With DFT (r2SCAN), we obtain for a Ga atom (bonded to 4 O; 3.85 Å from the defect) at an O vacancy (charge 0; the missing O was bonded to 3 Ga; nearest metals Ga at 1.3 Å, Ga at 1.8 Å, Ga at 1.9 Å, Ga at 3.2 Å and Ga at 3.4 Å) in amorphous form of Ga2O3 (remark: not checked against measurements; a learned potential made the glass; includes a lasting rearrangement of the glass; with the core hole its sign may differ) an initial-state Ga 1s binding-energy shift (relative to its element's mean in the defect-free film) of -0.58 eV and an initial-state Ga 1s binding-energy shift (relative to the same atom without the defect) of -0.95 eV.

Calculations on a Ga atom (bonded to 5 O; 3.82 Å from the defect) at interstitial H (charge -1; as H on metal; nearest metals Ga at 1.7 Å, Zn at 1.8 Å, Ga at 2.9 Å, Zn at 2.9 Å and Ga at 3.2 Å) in amorphous form of InGaZnO4 with DFT (r2SCAN) (remark: not checked against measurements; a learned potential made the glass; usually not the lowest form at this charge; without the cell's charged background, about 0.2 eV higher per unit of positive charge; with the core hole its sign may differ) yield an initial-state Ga 1s binding-energy shift (relative to its element's mean in the defect-free film) of 0.34 eV and an initial-state Ga 1s binding-energy shift (relative to the same atom without the defect) of 0.01 eV.

With DFT (r2SCAN), we obtain for a Ga atom (bonded to 5 O; 3.49 Å from the defect) at interstitial H (charge +1; as a hydroxyl; nearest metals Ga at 2.3 Å, Ga at 2.6 Å, Ga at 2.6 Å, Ga at 2.7 Å and Ga at 2.9 Å) in amorphous In-Ga mixed oxide with a molar In-to-Ga ratio of 1:5 (remark: not checked against measurements; a learned potential made the glass; without the cell's charged background, about 0.2 eV higher per unit of positive charge; with the core hole its sign may differ) an initial-state Ga 1s binding-energy shift (relative to its element's mean in the defect-free film) of 0.18 eV and an initial-state Ga 1s binding-energy shift (relative to the same atom without the defect) of 0.22 eV.

With DFT (r2SCAN), we obtain for a Ga atom (bonded to 5 O; 2.99 Å from the defect) at interstitial H (charge -1; as H on metal; nearest metals Ga at 1.6 Å, In at 2.2 Å, Ga at 3.0 Å, Zn at 3.0 Å and Ga at 3.3 Å) in a-In–Ga–Zn–O with cation ratio In:Ga:Zn = 2:3:1 (remark: not checked against measurements; a learned potential made the glass; usually not the lowest form at this charge; includes a lasting rearrangement of the glass; without the cell's charged background, about 0.2 eV higher per unit of positive charge; with the core hole its sign may differ) an initial-state Ga 1s binding-energy shift (relative to its element's mean in the defect-free film) of 0.35 eV and an initial-state Ga 1s binding-energy shift (relative to the same atom without the defect) of 0.04 eV.